First-principles data

According to r²SCAN, Mn3Rh [Pm-3m] has a density of states N(E) averaged over approximately E_F ± 0.2 eV of 1.358 states/eV per atom and an avg. Fermi velocity v_F of 3.322 10⁵ m/s.

According to GGA-PBEsol, SrCuPb [P63/mmc] has a density of states N(E) averaged over approximately E_F ± 0.2 eV of 0.836 states/eV per atom.